Calculated properties

clean Si(100)-p(2×2) with buckled dimers vs. amorphous Al<sub>2</sub>O<sub>3</sub> with 7.2 OH/nm², initial uptake of B2H6 with no inhibitor, precursor partial pressure 10 Pa / transition-state theory on r2SCAN+rVV10 (no better than guessing on published processes) (remark: this method missed its lab check on sticking probabilities; first steps on ideal surfaces, not a film's selectivity; one patch of a glass that a learned potential made; the limits are for a further step that takes 1 s or no time; the slab has a lower form; this approach missed its lab check on selectivity; uptake on Al2O3 may be too high; uptake on bare Si may be too low) / lower bound on log10 of the ratio of the uptake rate on bare Si to that on Al<sub>2</sub>O<sub>3</sub> at 400 °C: 1.3 / lower bound on log10 of the ratio of the uptake rate on bare Si to that on Al<sub>2</sub>O<sub>3</sub> at 500 °C: -0.4 / lower bound on log10 of the ratio of the uptake rate on bare Si to that on Al<sub>2</sub>O<sub>3</sub> at 600 °C: -1.8 / log10 uptake rate ratio (bare Si/Al<sub>2</sub>O<sub>3</sub>, 400 °C, upper bound): 3.5 / log10 uptake rate ratio (bare Si/Al<sub>2</sub>O<sub>3</sub>, 500 °C, upper bound): 3.6 / log10 uptake rate ratio (bare Si/Al<sub>2</sub>O<sub>3</sub>, 600 °C, upper bound): 3.1